Computed values

compound, symmetry, case, functional, remark, result
monoclinic Ga2O3, -, "substitutional Si on the Ga site complexed with substitutional Mg on the Ga site, charge +1, spin 1/2, on the Ga site with 4 O at a mean 1.84 Å and the Ga site with 6 O at a mean 2.00 Å, about C1 symmetry, nucleus: Ga with 4 O at 1.83 to 1.87 Å, 4.36 Å from the atom with the most spin", PBEsol on HSE06 geometries, the isotropic part lacks core polarization, isotropic ⁶⁹Ga hyperfine coupling a -7.55 MHz; axial ⁶⁹Ga hyperfine coupling b (A∥ = a + 2b) 1.21 MHz
the reaction C2* → 2 C* on Ru/Si-terminated CsCl-type RuSi(110) precovered with 12.3 Si per nm², -, 0.97 nm² cell, rev-vdW-DF2, the saddle has no imaginary mode on a rigid slab, C-C distance in the transition state (breaking bond) 2.62 Å; net Bader charge on the adsorbate in the transition state -3.94 e; zero-point correction to the forward barrier -0.04 eV
decomposition of surface-bound CF4 to surface-bound CF3 and fluorine adatom on Co(0001), -, -, harmonic transition-state theory on r2SCAN+rVV10//rev-vdW-DF2, the same calculation in rev-vdW-DF2 missed its lab check on barriers, "log10 of the forward rate constant in s⁻¹ (200 °C) -1.7; log10 of the forward rate constant in s⁻¹ (300 °C) 1.0; log10 of the forward rate constant in s⁻¹ (400 °C) 2.8; log10 of the backward rate constant in s⁻¹ (300 °C, per site at unit coverages) -5.2; log10 of the reaction probability per collision from the gas (300 °C) -12.0"
α-cristobalite SiO2(101) with 2.4 OSiMe3 and 2.4 OH per nm², -, "C atom (in a molecule with no bond to the surface; bonded to 2 H, C and Zn; one of 2 alike) of intact adsorbed ZnEt2, coverage 0.61 per nm²", PBEsol ΔSCF on r2SCAN+rVV10 geometries, "its lab check passed, but had no case like this; one of several forms of this termination", "core-level C 1s binding energy (from the vacuum level of the adsorbate-free surface, calibrated to one measured line) 288.33 eV"
monoclinic ZrO2, "P21/c, #14", "substitutional As on the O site, O site in a shell of 3 Zr, mean radius 2.09 Å, charge states +1 and 0 with net moments of 0 μB and 1 μB respectively, the +1 state being metastable", DD-r2SCAN, it has rearranged away from the named sites; a lower electronic state was found; one charge is never the lowest (negative U); such values missed their lab check, "relaxation energy (charge +1, from the geometry of charge 0) 1.83 eV; Huang Rhys factor (charge +1, from the geometry of charge 0) 47; effective phonon energy (charge +1, along the +1/0 configuration coordinate) 36 meV; relaxation energy (charge 0, from the geometry of charge +1) 1.60 eV; Huang Rhys factor (charge 0, from the geometry of charge +1) 63; effective phonon energy (charge 0, along the +1/0 configuration coordinate) 22 meV"
Si, -, "O interstitial complexed with a substitutional Se impurity, charge +1, spin 1/2, about Cs symmetry, nucleus: Se with 4 Si at 2.43 to 2.59 Å, part of the defect, 2.59 Å from the atom with the most spin", PBEsol on HSE06 geometries, probably depends on the cell's size, net spin on the atom (in its Voronoi cell) 0.036 electrons
molybdenum silicide (MoSi2), "I4/mmm, #139", "migration of the Cl interstitial, Cl kicks out Si and occupies its site during migration, slowest axis ∥ [001]", RPBE + harmonic transition-state theory on rescaled r2SCAN geometries and vibrations, "not checked against measurements; one saddle of the network is mostly a move of host atoms, with an assumed prefactor; most of the impurity would be trapped at vacancies, so a measured diffusivity would be lower", log10 of the diffusivity in m²/s (100 °C) -25.9; log10 of the diffusivity in m²/s (400 °C) -16.6; log10 of the diffusivity in m²/s (800 °C) -12.4; activation energy of diffusion (Arrhenius slope at 400 °C) 1.54 eV; log10 of the diffusion prefactor D0 in m²/s (400 °C) -5.0
"Cu(111) substrate under thermal ALD of Cu (Cu(dmap)2 dose, then NH3)", -, "doses: 10 Pa for 2 s then 100 Pa for 10 s, with 5 s purges, dmap: 1-dimethylamino-2-propoxide", a mean-field microkinetic model on r2SCAN+rVV10//rev-vdW-DF2 (worse than guessing on published processes), "this model missed its lab check; deposition by the precursor itself is probably false at low temperatures; the precursor already loosens a ligand as it lands; the model has no sink for the precursor's carbon, so any that stays limits growth; unlimited, CVD-like growth from an endless supply of gas", net Cu growth per cycle (300 °C) 82000 atoms/nm²